DFT results

At the DD-r2SCANH level, xenon (Im3̄m, #229) (remark: doubtful: the result may owe much to the strain of another method's geometry) shows a median energy of optical transitions of 13.96 eV.